{"compound": "Li2MnCl4", "space_group": "C2/m", "method": "DFT-HSE06", "narrowing of the HSE06 gap on aligning the spins [eV]": 0.60, "HSE06 gap with parallel spins [eV]": 4.94}
{"compound": "F3Mn", "space_group": "P6/m", "method": "DFT-HSE06", "narrowing of the HSE06 gap on aligning the spins [eV]": 1.16, "HSE06 gap with parallel spins [eV]": 2.17}
{"compound": "I2Mn", "space_group": "P4_2/nmc", "method": "DFT-HSE06", "narrowing of the HSE06 gap on aligning the spins [eV]": 0.62, "HSE06 gap with parallel spins [eV]": 3.27}
{"compound": "F4MgMn", "space_group": "P2/c", "method": "DFT-HSE06", "narrowing of the HSE06 gap on aligning the spins [eV]": 0.27, "HSE06 gap with parallel spins [eV]": 5.22}
{"compound": "F6MgMnRb2", "space_group": "P4/mmm", "method": "DFT-HSE06", "narrowing of the HSE06 gap on aligning the spins [eV]": 0.90, "HSE06 gap with parallel spins [eV]": 5.12}
{"compound": "CrF6K2Mg", "space_group": "P4/mmm", "method": "DFT-HSE06", "narrowing of the HSE06 gap on aligning the spins [eV]": 1.37, "HSE06 gap with parallel spins [eV]": 2.49}
{"compound": "CsLi2FeF6", "space_group": "Imm2", "method": "DFT-HSE06", "narrowing of the HSE06 gap on aligning the spins [eV]": 0.14, "HSE06 gap with parallel spins [eV]": 5.33}
{"compound": "F6FeK2Li", "space_group": "P4/mmm", "method": "DFT-HSE06", "narrowing of the HSE06 gap on aligning the spins [eV]": 0.27, "HSE06 gap with parallel spins [eV]": 4.10}
{"compound": "LiMnF3", "space_group": "R3c", "method": "DFT-HSE06", "narrowing of the HSE06 gap on aligning the spins [eV]": 0.84, "HSE06 gap with parallel spins [eV]": 4.81}
{"compound": "FeF4", "space_group": "P21/c", "method": "DFT-HSE06", "narrowing of the HSE06 gap on aligning the spins [eV]": 1.13, "HSE06 gap with parallel spins [eV]": 2.18}
{"compound": "K2NaCrF6", "space_group": "P4/mmm", "method": "DFT-HSE06", "narrowing of the HSE06 gap on aligning the spins [eV]": 0.66, "HSE06 gap with parallel spins [eV]": 2.77}
{"compound": "F3MnNa", "space_group": "Cmcm", "method": "DFT-HSE06", "narrowing of the HSE06 gap on aligning the spins [eV]": 0.69, "HSE06 gap with parallel spins [eV]": 4.31}
{"compound": "VBr3", "space_group": "P-1", "method": "DFT-HSE06", "narrowing of the HSE06 gap on aligning the spins [eV]": 0.22, "HSE06 gap with parallel spins [eV]": 2.26}
{"compound": "Ni2SiO4", "space_group": "Pnma", "method": "DFT-HSE06", "narrowing of the HSE06 gap on aligning the spins [eV]": 0.12, "HSE06 gap with parallel spins [eV]": 4.84}
{"compound": "CaMnS2", "space_group": "R-3m", "method": "DFT-HSE06", "narrowing of the HSE06 gap on aligning the spins [eV]": 0.86, "HSE06 gap with parallel spins [eV]": 2.17}
{"compound": "CrF4Rb", "space_group": "P4/mmm", "method": "DFT-HSE06", "narrowing of the HSE06 gap on aligning the spins [eV]": 0.97, "HSE06 gap with parallel spins [eV]": 4.02}